DFT results

formula, space group, method, formation energy per atom [eV per atom]
orthorhombic Al₃Cr₄B₄, "Immm, No. 71", r2SCAN, -0.4